wurtzite AlN in which Mg replaces 6.25% of the cations and 2.08% of the N sites are left vacant for charge compensation, fully relaxed, one Al45Mg3N47 SQS, uniform switching through the layered hexagonal (P6_3/mmc) structure by HSE06 on r2SCAN+rVV10 geometries (remark: not checked against measurements) → energy barrier for polarization reversal 168.0 meV per formula unit
wurtzite AlN with 16.7% Ca and 16.7% Si on the cation sublattice, (0001) film, -2% biaxial strain, one Al32Ca8Si8N48 SQS, lowest-barrier unconstrained switching path found, 48 f.u. by HSE06 on r2SCAN+rVV10 geometries (remark: not checked against measurements) → energy barrier for polarization reversal 64.2 meV per formula unit
La-doped polar orthorhombic HfO2 (Pca2₁) with La on 12.5% of cation sites and charge-compensating vacancies on 3.12% of O sites, (001) thin film, in-plane biaxial strain -2%, one Hf28La4O62 quasirandom supercell, homogeneous ferroelectric switching along the Pbcm path in which O²⁻ penetrates the cation planes by HSE06 on r2SCAN+rVV10 geometries (remark: not checked against measurements; the polar phase is strongly distorted) → energy barrier for polarization reversal 191.9 meV per formula unit
polar orthorhombic (Pca21) HfO2 with Si on 6.25% of the cation sites and Sn on 6.25% of the cation sites, stress-free, one quasi-random Hf28Si2Sn2O64 cell, uniform polarization reversal through the tetragonal structure by DFT-PBEsol (remark: not checked against measurements; the polar phase is strongly distorted; the tetragonal structure is distorted) → energy barrier for polarization reversal 21.9 meV per formula unit, energy of the switched state relative to the initial state, with the dopant sites unchanged 9.8 meV per formula unit, spontaneous polarization P_s (half the switched charge along c) 35.1 μC/cm2
polar orthorhombic (Pca21) ZrO2 with Sc on 12.5% of the cation sites and compensating vacancies on 3.12% of the O sites, (001) film at +2% biaxial strain, one quasi-random Zr28Sc4O62 cell, uniform polarization reversal with oxygen crossing the cation planes, through Pbcm by DFT (LDA) (remark: not checked against measurements; the polar phase is strongly distorted) → energy barrier for polarization reversal 161.9 meV per formula unit, energy of the switched state relative to the initial state, with the dopant sites unchanged 12.5 meV per formula unit, spontaneous polarization P_s (half the switched charge along c) 73.7 μC/cm2
La-doped polar orthorhombic HfO2 (Pca2₁) with La on 6.25% of cation sites and charge-compensating vacancies on 1.56% of O sites, ε = -1% (biaxial), (111) film, Hf30La2O63 SQS supercell, uniform P reversal, spacer and polar layers trading places by DFT (r2SCAN) (remark: not checked against measurements) → energy barrier for polarization reversal 68.9 meV per formula unit, energy of the switched state relative to the initial state, with the dopant sites unchanged 30.8 meV per formula unit, spontaneous polarization P_s (half the switched charge along c) 48.5 μC/cm2
polar orthorhombic (Pca21) ZrO2 with Ge on 6.25% of the cation sites and Ti on 6.25% of the cation sites, stress-free, one quasi-random Zr28Ge2Ti2O64 cell, uniform polarization reversal through the tetragonal structure by DFT (LDA) (remark: not checked against measurements; the polar phase is strongly distorted) → energy barrier for polarization reversal 23.5 meV per formula unit, energy of the switched state relative to the initial state, with the dopant sites unchanged 8.5 meV per formula unit, spontaneous polarization P_s (half the switched charge along c) 47.0 μC/cm2
wurtzite ZnO with 16.7% Li and 16.7% Al on the cation sublattice, no applied stress, one quasirandom Zn32Li8Al8O48 supercell, lowest-energy route found for polarity inversion of 48 f.u., path unconstrained by DFT (LDA) (remark: not checked against measurements) → energy barrier for polarization reversal 46.1 meV per formula unit
La,Gd-codoped polar orthorhombic (Pca2_1) Hf0.5Zr0.5O2 with La on 3.12% and Gd on 3.12% of the cation sites and compensating vacancies on 1.56% of the O sites, unstressed, one Hf15Zr15LaGdO63 SQS, uniform polarization inversion, polar → tetragonal → reversed polar by HSE06 on r2SCAN+rVV10 geometries (remark: not checked against measurements) → energy barrier for polarization reversal 50.3 meV per formula unit
polar orthorhombic (Pca21) ZrO2 with Ce on 12.5% of the cation sites, ε = 0% (biaxial), (001) film, Zr28Ce4O64 SQS supercell, uniform P reversal, spacer and polar layers trading places by r2SCAN+rVV10 (remark: not checked against measurements) → energy barrier for polarization reversal 25.8 meV per formula unit, energy of the switched state relative to the initial state, with the dopant sites unchanged 5.2 meV per formula unit, spontaneous polarization P_s (half the switched charge along c) 47.4 μC/cm2
polar orthorhombic (Pca21) ZrO2 with Er on 6.25% of the cation sites and compensating vacancies on 1.56% of the O sites, (111) film at -2% biaxial strain, one quasi-random Zr30Er2O63 cell, uniform polarization reversal with the polar and spacer layers swapping roles by DFT (r2SCAN) (remark: not checked against measurements) → energy barrier for polarization reversal 31.1 meV per formula unit, energy of the switched state relative to the initial state, with the dopant sites unchanged 18.2 meV per formula unit, spontaneous polarization P_s (half the switched charge along c) 50.5 μC/cm2
wz-AlN containing Mg and Hf at overall cation-site fractions of 12.5% and 12.5%, with the dopants filling consecutive (0001) cation layers in turn, mechanically free, Al36Mg6Hf6N48 cell, homogeneous polarity inversion along the layered hexagonal pathway by HSE06 on r2SCAN+rVV10 geometries (remark: not checked against measurements) → energy barrier for polarization reversal 165.4 meV per formula unit
Pca2₁ ZrO2 with Zn on 3.12% and W on 3.12% of the cation sites, zero pressure, single Zr30ZnWO64 SQS realization, uniform (no nucleation or domain walls) switching via Pbcm with through-plane O displacement past the cations by r2SCAN+rVV10 (remark: not checked against measurements) → energy barrier for polarization reversal 126.2 meV per formula unit, energy of the switched state relative to the initial state, with the dopant sites unchanged -1.1 meV per formula unit, spontaneous polarization P_s (half the switched charge along c) 67.9 μC/cm2
Ho-doped polar orthorhombic HfO2 (Pca2₁) with Ho on 12.5% of cation sites and charge-compensating vacancies on 3.12% of O sites, unstressed, one Hf28Ho4O62 SQS, uniform polarization inversion, polar → tetragonal → reversed polar by DFT (r2SCAN) (remark: not checked against measurements) → energy barrier for polarization reversal 42.7 meV per formula unit, energy of the switched state relative to the initial state, with the dopant sites unchanged 36.1 meV per formula unit, spontaneous polarization P_s (half the switched charge along c) 37.0 μC/cm2
wurtzite ZnO with Li on 16.7% of the cation sites and Ga on 16.7% of the cation sites, stress-free, one quasi-random Zn32Li8Ga8O48 cell, lowest unconstrained path found for polarization reversal in 48 formula units by HSE06 on r2SCAN+rVV10 geometries (remark: not checked against measurements) → energy barrier for polarization reversal 42.8 meV per formula unit
Al-doped polar orthorhombic Hf0.25Zr0.75O2 (Pca2₁) with Al on 6.25% of cation sites and charge-compensating vacancies on 1.56% of O sites, unstressed, one Zr23Hf7Al2O63 SQS, uniform polarization inversion, polar → tetragonal → reversed polar by HSE06 on r2SCAN+rVV10 geometries (remark: not checked against measurements) → energy barrier for polarization reversal 35.0 meV per formula unit
wurtzite Al0.75Sc0.25N with oxygen substituted on 6.25% of anion sites and a compensating cation-vacancy concentration of 2.08% of cation sites, (0001) thin film, in-plane biaxial strain +3%, one Al35Sc12N45O3 quasirandom supercell, homogeneous ferroelectric switching along the path through the planar h-BN-like configuration by HSE06 on r2SCAN+rVV10 geometries (remark: not checked against measurements) → energy barrier for polarization reversal 111.5 meV per formula unit
wurtzite Al0.75Sc0.25N with hafnium substituted on 6.25% of cation sites and a compensating cation-vacancy concentration of 2.08% of cation sites, (0001) thin film, in-plane biaxial strain 0%, one Al32Sc12Hf3N48 quasirandom supercell, homogeneous ferroelectric switching along the path through the planar h-BN-like configuration by DFT (LDA) (remark: not checked against measurements) → energy barrier for polarization reversal 153.3 meV per formula unit, energy of the switched state relative to the initial state, with the dopant sites unchanged 9.2 meV per formula unit, spontaneous polarization P_s (half the switched charge along c) 99.5 μC/cm2
Pca2₁ ZrO2 with Ba on 3.12% and W on 3.12% of the cation sites, no applied stress, one quasirandom Zr30BaWO64 supercell, lowest-energy route found for polarity inversion of 32 f.u., path unconstrained by DFT-PBEsol (remark: not checked against measurements) → energy barrier for polarization reversal 16.1 meV per formula unit
wurtzite AlN with Ca on 8.33% of the cation sites and Zr on 8.33% of the cation sites, (0001) film at -1% biaxial strain, one quasi-random Al40Ca4Zr4N48 cell, lowest unconstrained path found for polarization reversal in 48 formula units by DFT-PBEsol (remark: not checked against measurements) → energy barrier for polarization reversal 71.6 meV per formula unit
Pca2₁ ZrO2 with Sc on 12.5% and Mo on 6.25% of the cation sites, zero pressure, single Zr26Sc4Mo2O64 SQS realization, uniform (no nucleation or domain walls) switching via Pbcm with through-plane O displacement past the cations by DFT-PBEsol (remark: not checked against measurements) → energy barrier for polarization reversal 143.1 meV per formula unit, energy of the switched state relative to the initial state, with the dopant sites unchanged 0.2 meV per formula unit, spontaneous polarization P_s (half the switched charge along c) 71.1 μC/cm2
polar orthorhombic (Pca21) HfO2 with Ca on 6.25% of the cation sites and compensating vacancies on 3.12% of the O sites, (001) film at +2% biaxial strain, one quasi-random Hf30Ca2O62 cell, lowest unconstrained path found for polarization reversal in 32 formula units by HSE06 on r2SCAN+rVV10 geometries (remark: not checked against measurements; the path passes a structure below both polar states; its saddle is one of uniform reversal) → energy barrier for polarization reversal 29.3 meV per formula unit
wurtzite ZnO with Ca on 16.7% of the cation sites, stress-free, one quasi-random Zn40Ca8O48 cell, uniform polarization reversal through the layered hexagonal structure by DFT (r2SCAN) (remark: not checked against measurements) → energy barrier for polarization reversal 92.2 meV per formula unit, energy of the switched state relative to the initial state, with the dopant sites unchanged 0.7 meV per formula unit, spontaneous polarization P_s (half the switched charge along c) 75.6 μC/cm2
Gd/F co-substituted polar orthorhombic HfO2, Gd at 12.5% of the cation sublattice and F at 6.25% of the anion sublattice, zero pressure, single Hf28Gd4O60F4 SQS realization, uniform (no nucleation or domain walls) switching via Pbcm with through-plane O displacement past the cations by HSE06 on r2SCAN+rVV10 geometries (remark: not checked against measurements) → energy barrier for polarization reversal 176.8 meV per formula unit
wurtzite ZnO with Be on 25% of the cation sites, (0001) film at +3% biaxial strain, one quasi-random Zn36Be12O48 cell, lowest unconstrained path found for polarization reversal in 48 formula units by DFT (r2SCAN) (remark: not checked against measurements) → energy barrier for polarization reversal 40.1 meV per formula unit
substoichiometric polar Pca2_1 Hf0.5Zr0.5O2 with uncompensated oxygen vacancies occupying 1.56% of the O sublattice, (111)-oriented film at 0% epitaxial strain, biaxial, one Hf16Zr16O63 special quasirandom structure, uniform switching through the t-phase by r2SCAN+rVV10 (remark: not checked against measurements) → energy barrier for polarization reversal 61.1 meV per formula unit, energy of the switched state relative to the initial state, with the dopant sites unchanged -0.3 meV per formula unit, spontaneous polarization P_s (half the switched charge along c) 54.7 μC/cm2, out-of-plane P_s 32.0 μC/cm2
Be-doped polar orthorhombic Hf0.5Zr0.5O2 (Pca2₁) with Be on 3.12% of cation sites and charge-compensating vacancies on 1.56% of O sites, (111) film, +2% biaxial strain, one Zr16Hf15BeO63 SQS, lowest-barrier unconstrained switching path found, 32 f.u. by r2SCAN+rVV10 (remark: not checked against measurements; the saddle is unconfirmed) → energy barrier for polarization reversal 23.3 meV per formula unit
polar orthorhombic (Pca21) HfO2 with Si on 3.12% of the cation sites and Ti on 3.12% of the cation sites, stress-free, one quasi-random Hf30SiTiO64 cell, lowest unconstrained path found for polarization reversal in 32 formula units by DFT (r2SCAN) (remark: not checked against measurements) → energy barrier for polarization reversal 30.1 meV per formula unit
polar orthorhombic (Pca21) Hf0.5Zr0.5O2 with Ce on 12.5% of the cation sites, (001) thin film, in-plane biaxial strain +2%, one Hf14Zr14Ce4O64 quasirandom supercell, homogeneous ferroelectric switching along the Pbcm path in which O²⁻ penetrates the cation planes by DFT-PBEsol (remark: not checked against measurements) → energy barrier for polarization reversal 154.2 meV per formula unit, energy of the switched state relative to the initial state, with the dopant sites unchanged 0.1 meV per formula unit, spontaneous polarization P_s (half the switched charge along c) 73.3 μC/cm2
Zn-doped wurtzite BeO with Zn on 16.7% of cation sites, fully relaxed, one Be40Zn8O48 SQS, uniform switching through the layered hexagonal (P6_3/mmc) structure by DFT (LDA) (remark: not checked against measurements) → energy barrier for polarization reversal 298.7 meV per formula unit, energy of the switched state relative to the initial state, with the dopant sites unchanged 0.3 meV per formula unit
Pca2₁ HfO2 with Y on 6.25% and Nb on 6.25% of the cation sites, (001) film, 0% biaxial strain, one Hf28Y2Nb2O64 SQS, lowest-barrier unconstrained switching path found, 32 f.u. by HSE06 on r2SCAN+rVV10 geometries (remark: not checked against measurements) → energy barrier for polarization reversal 42.8 meV per formula unit
polar orthorhombic (Pca21) Hf0.5Zr0.5O2 with Sn on 6.25% of the cation sites, (111)-oriented film at +2% epitaxial strain, biaxial, one Hf15Zr15Sn2O64 special quasirandom structure, uniform switching through the t-phase by DFT (LDA) (remark: not checked against measurements) → energy barrier for polarization reversal 42.9 meV per formula unit, energy of the switched state relative to the initial state, with the dopant sites unchanged 3.3 meV per formula unit, spontaneous polarization P_s (half the switched charge along c) 49.5 μC/cm2